Simulation summary

Li on Al's site in GaAl3P4 (P-43m) (an ordered alloy) was studied in DD-RSH-CAM (remark: not converged with the cell's size), where its transition level above valence band (+4/0) equals 0.40 eV, its transition level below conduction band (+4/0) equals 2.06 eV, its transition level above valence band (0/-1) equals 0.49 eV and its transition level below conduction band (0/-1) equals 1.97 eV.
Within r²SCAN+rVV10, In atom adsorbed on the surface of a freestanding 1T-HfSe2 monolayer (remark: a shallow level, mostly set by the cell's size; depends on the cell's size; such values missed their lab check) is found to have a transition level above valence band (+1/0) of 0.75 eV, a transition level below conduction band (+1/0) of 0.20 eV and a transition level relative to the vacuum level (+1/0) of -5.15 eV.
Within DFT-HSE06, an interstitial P atom in orthorhombic Sb2Se3 (Pnma) (remark: a lower state may be missing; this method missed its lab check) is found to have a transition level above valence band (+3/+1) of 0.77 eV, a transition level below conduction band (+3/+1) of 0.68 eV, a transition level above valence band (+1/-1) of 0.79 eV and a transition level below conduction band (+1/-1) of 0.66 eV.
Within DFT-HSE06, Bi at the Ga position in GaSb-I (remark: an unsure finite-size correction; spin-orbit coupling matters here, and is left out) is found to have a transition level above valence band (+1/0) of 0.50 eV and a transition level below conduction band (+1/0) of 0.38 eV.
Within DFT-r2SCAN, C at the O position in HfO4Zr (Pc) (on the O site with 2 Hf + 2 Zr neighbours at a mean 2.19 Å, net spin 1 μB at charge +3 and 0 μB at charge +2) (remark: it has rearranged away from the named sites; this method missed its lab check) is found to have a transition level above valence band (+3/+2) of 2.16 eV and a transition level below conduction band (+3/+2) of 2.30 eV.
Within r²SCAN+rVV10, Ni/2H-WS2 (adatom on a free-standing monolayer, ε_xx = ε_yy = +2%) (remark: such values missed their lab check) is found to have a transition level above valence band (+1/0) of -0.16 eV, a transition level below conduction band (+1/0) of 1.63 eV and a transition level relative to the vacuum level (+1/0) of -5.97 eV.
Within r²SCAN+rVV10, F/2H-WSe2 (adatom on a free-standing monolayer, ε_xx = ε_yy = +4%) (remark: the same atoms are lower as another defect; such values missed their lab check) is found to have a transition level above valence band (+1/0) of 0.16 eV, a transition level below conduction band (+1/0) of 0.96 eV and a transition level relative to the vacuum level (+1/0) of -5.24 eV.
Zn at the Cu position neighboring an interstitial H atom in Cu2O (Pn-3m) (in its lowest form at each charge) was studied in DFT-HSE06 (remark: not checked against measurements), where its transition level above valence band (+1/0) equals 0.57 eV, its pressure coefficient of the transition level's height above the valence band (+1/0) equals 0 meV/GPa and its pressure coefficient of the transition level's depth below the conduction band (+1/0) equals 23 meV/GPa.
Al on Si's site next to Sn on Si's site in alpha-quartz SiO2 (P3221) (net spin 0 μB at charge -1 and 1 μB at charge -2) was studied in DD-r²SCAN (remark: the same atoms are lower as another defect; the pair isn't bound at some charges), where its transition level above valence band (-1/-2) equals 9.16 eV and its transition level below conduction band (-1/-2) equals 1.42 eV.
Ge at the Al position neighboring Y at the Al position in corundum (Al2O3) (in its lowest form at each charge) was studied in DD-r²SCAN (remark: its two charges lie on unlike sites or axes; not checked against measurements), where its transition level above valence band (+1/-1) equals 7.09 eV, its pressure coefficient of the transition level's height above the valence band (+1/-1) equals 33 meV/GPa and its pressure coefficient of the transition level's depth below the conduction band (+1/-1) equals 18 meV/GPa.
Within r²SCAN with HSE06 band edges, interstitial K in Al7BN8 (Cm) (an ordered alloy) (remark: a lower state may be missing; the guest may have taken a host atom's site; the carriers may be the host's own; the host's gap may be too narrow) is found to have a transition level above valence band (+1/0) of 3.63 eV and a transition level below conduction band (+1/0) of 1.45 eV.
Rh at the Ge position in argutite (GeO2) (in its lowest form at each charge) was studied in DFT-HSE06 (remark: not checked against measurements), where its transition level above valence band (0/-1) equals 1.93 eV, its pressure coefficient of the transition level's height above the valence band (0/-1) equals 13 meV/GPa and its pressure coefficient of the transition level's depth below the conduction band (0/-1) equals 40 meV/GPa.
Within DFT-HSE06, Ag at the Mg position in rock salt MgO (net spin 1 μB at charge 0 and 0 μB at charge -1) is found to have a transition level above valence band (0/-1) of 2.64 eV and a transition level below conduction band (0/-1) of 3.90 eV.
F at the As position in luzonite-type AlAs4Ga3 (an ordered alloy) was studied in r²SCAN with HSE06 band edges, where its transition level above valence band (+2/0) equals 0.65 eV and its transition level below conduction band (+2/0) equals 1.02 eV.
Within r²SCAN with HSE06 band edges, As at the O position in α-Ga2O3 (remark: a charge may not be stable; an unsure finite-size correction; the carriers may be the host's own; the host's gap may be too narrow; this method missed its lab check) is found to have a transition level above valence band (+7/+5) of 0.21 eV and a transition level below conduction band (+7/+5) of 4.43 eV.
An interstitial B atom in MgO2Zn (Pmc21) (an ordered alloy) was studied in HSE06 + a hydrogenic model with r²SCAN's band mass (remark: a lower state may be missing; the host's gap may be too narrow; this method missed its lab check), where its transition level above valence band (+1/0) equals 3.78 eV and its transition level below conduction band (+1/0) equals 0.08 eV.
F at the O position neighboring Ge at the Y position in cubic O3Y2 (in its lowest form at each charge) was studied in DD-r²SCAN (remark: its two charges lie on unlike sites or axes; not checked against measurements), where its transition level above valence band (0/-1) equals 5.32 eV, its pressure coefficient of the transition level's height above the valence band (0/-1) equals 14 meV/GPa and its pressure coefficient of the transition level's depth below the conduction band (0/-1) equals 15 meV/GPa.
Within DFT-HSE06, Ir on Si's site in Si2CN4 (Aea2) (remark: spin-orbit coupling matters here, and is left out; less sure for a partly filled d or f shell; the carriers may be the host's own; a charge may not be stable; the host's gap may be too narrow) is found to have a transition level above valence band (-2/-3) of 4.73 eV, a transition level below conduction band (-2/-3) of 1.05 eV, a transition level above valence band (-3/-4) of 5.41 eV and a transition level below conduction band (-3/-4) of 0.37 eV.
Within r²SCAN+rVV10 with HSE06 band edges + a hydrogenic model with r²SCAN's band mass, Ba at the Bi position in rhombohedral Bi2Te3 (R-3m) (remark: spin-orbit coupling matters here, and is left out; this method missed its lab check) is found to have a transition level above valence band (0/-1) of 0.00 eV and a transition level below conduction band (0/-1) of 0.84 eV.
Within DFT-HSE06, Zr at the Si position in HfO4Si (I41/amd) (remark: less sure for a partly filled d or f shell; a charge may not be stable; the carriers may be the host's own; the host's gap may be too narrow) is found to have a transition level above valence band (-2/-4) of 6.98 eV and a transition level below conduction band (-2/-4) of 0.27 eV.
Interstitial Ru in InAlP2 (P-4m2) was studied in r²SCAN with HSE06 band edges (remark: a lower state may be missing; less sure for a partly filled d or f shell), where its transition level above valence band (+2/+1) equals 0.62 eV, its transition level below conduction band (+2/+1) equals 1.64 eV, its transition level above valence band (+1/0) equals 1.10 eV and its transition level below conduction band (+1/0) equals 1.16 eV.
Pt at the Ga position in zinc blende GaP was studied in r²SCAN with HSE06 band edges (remark: spin-orbit coupling matters here, and is left out; less sure for a partly filled d or f shell; a charge may not be stable), where its transition level above valence band (-2/-3) equals 2.21 eV and its transition level below conduction band (-2/-3) equals 0.05 eV.
Within G0W0@r²SCAN + r²SCAN+rVV10 relaxation energies, interstitial N in cristobalite-like GeSe2 (I-42d) (remark: a lower state may be missing; not converged with the cell's size; not checked against measurements) is found to have a transition level above valence band (+1/0) of 1.00 eV and a transition level above valence band (0/-1) of 1.56 eV.
Within HISS, vanadium at the La position in A-La2O3 (net spin 3 μB at charge -1 and 4 μB at charge -2, in a metastable form at charge -1) (remark: it has rearranged away from the named sites; this method missed its lab check) is found to have a transition level above valence band (-1/-2) of 5.41 eV and a transition level below conduction band (-1/-2) of 0.49 eV.